We ran GLLB-SC on anti-K2NiF4-type Ca4Sb2O ((001)-plane biaxial strain: -0.8%) and found that its average electron effective mass is 0.25 m_e.

We ran PBE on zincblende scandium(III) nitride and found that its average electron effective mass is 0.84 m_e.

We ran RPBE on Al5InAs6 (space group P31m) and found that its average electron effective mass is 0.09 m_e.

We ran PBE on ordered Hf0.25Zr0.75O2 (space group Pm) ((001)-plane biaxial strain: -2.4%) (remark: doubtful) and found that its average electron effective mass is 3.19 m_e.

When MoSSe (space group P-6m2) ((0001)-plane biaxial strain: +2%) is calculated with LDA (remark: doubtful: the gap is so narrow that the bands may be inverted), the average electron effective mass is 0.56 m_e.

We ran r2SCAN on lead nickel tungstate (Pb2NiWO6) (space group Fm-3m) ([001] axis strained uniaxially by +1%) and found that its average electron effective mass is 2.15 m_e.

When YInGaN3 (space group C2/m) (constrained to the YInAlN3 lattice) is calculated with r2SCAN, the average electron effective mass is 0.15 m_e.

We ran PBEsol on CdBeSSe (space group P3m1) and found that its average electron effective mass is 0.15 m_e.

We ran PBEsol on stannic sulfide (SnS2) (space group Fd-3m) and found that its average electron effective mass is 0.40 m_e.

When ordered LiTa0.5Nb0.5O3 (space group R3) (under an applied pressure of 10 GPa) is calculated with PBE (remark: doubtful), the average electron effective mass is 3.41 m_e.

When ordered Ga0.75Al0.25P (space group R3m) (under an applied pressure of 1.5 GPa) is calculated with PBE, the average electron effective mass is 0.42 m_e.

When ordered Ca0.5Ba0.5HfO3 (space group P4/mmm) is calculated with r2SCAN, the average electron effective mass is 0.50 m_e.